| Formula | Space group | System | Functional | Remark | Result |
|---|---|---|---|---|---|
| CdO | P63/mmc | - | LDA | - | D(E) averaged from about 0.2 eV below to about 0.2 eV above EF 0.138 states/eV per atom; average Fermi velocity 1.737 10⁵ m/s |
| Sc3ZnGa2 | P4/mmm | neutral Ga vacancy, 24-atom cell | HSE06 | - | D(E) averaged from about 0.4 eV below to about 0.4 eV above EF 0.475 states/eV per atom |
| SrNiGe3(100) slab | I4mm | 4.3 Å film | HSE06 | - | calculated E_gap 0.00 eV |
| Ti2Ni2Ga | P4/mbm | - | SOGGA | - | D(E) averaged from about 0.2 eV below to about 0.2 eV above EF 0.625 states/eV per atom |
| GaAl4B3N8 | Cm | neutral N interstitial, 48-atom cell, from the pure elements | HSE06 | doubtful: the cell isn't fully relaxed | E_form 2.18 eV |
| Ca4Ag3Ge | R-3m | - | r2SCAN+SOC | - | D(E) averaged from about 0.4 eV below to about 0.4 eV above EF 0.420 states/eV per atom |
| Cd2Zn3S2Se3(11-20) slab | R3m | 8.0 Å film | HISS | - | calculated E_gap 3.11 eV |
| Co2NiRu5Ge2Si6 | P1 | - | MACE-MPA-0 (machine-learned potential) | - | heat of formation -0.52 eV atom⁻¹ |
| Zr4MnRh3(110) slab | P4/mmm | 11.4 Å film | PBEsol | - | calculated E_gap 0.00 eV |
| AgAu5Zn3Ga6 | C2/m | far pair | PBEsol | - | D(E) averaged from about 0.4 eV below to about 0.4 eV above EF 0.357 states/eV per atom; defect–defect interaction energy (negative if attractive) -0.004 eV |
| CoSnO3 | R-3 | - | revTPSS | - | total magnetic moment per atom 0.60 μB per atom |
| rock-salt InSe | Fm-3m | Nb substituting for In, 1 in 16 | BEEF-vdW | - | D(E) averaged from about 0.4 eV below to about 0.4 eV above EF 0.460 states/eV per atom |
| GdScGe | I4/mmm | (100) surface, 8.4 Å film | HSE06 | - | D(E) averaged from about 0.2 eV below to about 0.2 eV above EF 0.357 states/eV per atom; spin polarization near the Fermi level 84.58 %; maximum site-projected spin moment 7.372 μB |
| Mg2Y | I41/amd | - | vdW-DF2 | - | D(E) averaged from about 0.4 eV below to about 0.4 eV above EF 0.996 states/eV per atom |
| Y4CuZn2Ga | R-3m | Hg on the Zn site, 1 in 8 | HSE12 | - | D(E) averaged from about 0.4 eV below to about 0.4 eV above EF 0.552 states/eV per atom |
| Ag2CdGeSe3Te | Cm | (010) surface, 4.2 Å film | HSE06 | - | valence band maximum below the vacuum level 6.17 eV |